At the one-shot HSE06 on r2SCAN+rVV10 orbitals and geometries level, a free-standing HfO<sub>2</sub> slab (parent phase: polar orthorhombic Pca21, orientation: (111), cation layers: 3) (polar axis ∥ c, uncapped, with in-plane lattice relaxation, areas quoted as cut) (remark: not checked against measurements; the k-mesh can miss a band edge) shows an IP of the P+ surface of 6.85 eV, an IP (P⁻ surface) of 8.24 eV, an electron affinity of the positive polar surface of 1.68 eV, an electron affinity (EA) on the face with negative polarisation charge of 3.07 eV and a computed E<sub>gap</sub> (counting any surface states) of 5.17 eV.

At the HSE06 on r2SCAN+rVV10 geometries level, a nonpolar o-phase (Pbcn) Hf<sub>0.5</sub>Zr<sub>0.5</sub>O<sub>2</sub> (100) film with 6 layers of metal ions and vacuum on both sides (Miller indices referred to a 4.9 × 5.7 × 5.2 Å cell, alternating Hf and Zr planes, clean surface) (remark: this method missed its lab check; the k-mesh can miss a band edge) shows an ionisation potential from the bulk valence band maximum averaged over the two faces of 8.68 eV.

According to one-shot HSE06 on r2SCAN+rVV10 orbitals and geometries, a free-standing (011) film of 8 cation layers cut from monoclinic (P21/c) ZrO2 (with 5 H2O taken up on each face per 38 Å² cell) (remark: not checked against measurements; some molecules are loosely bound and turn easily; sensitive to the arrangement of H; the k-mesh can miss a band edge) has a VBM depth below the mean vacuum level of the two faces of 6.70 eV, an E<sub>ea</sub> averaged over the two sides of 1.10 eV and a computed E<sub>gap</sub> (counting any surface states) of 5.60 eV.

At the r2SCAN+rVV10 level, a free-standing rutile (P42/mnm) TiO<sub>2</sub>(101) slab with 6 cation layers (2×1 slab, coverage of 1 H<sub>2</sub>O per 50 Å² on each face) (remark: not checked against measurements; sensitive to the arrangement of H; the k-mesh can miss a band edge) shows a VBM depth below the mean vacuum level of the two faces of 6.54 eV, an E<sub>ea</sub> averaged over the two sides of 4.08 eV and a computed E<sub>gap</sub> (counting any surface states) of 2.45 eV.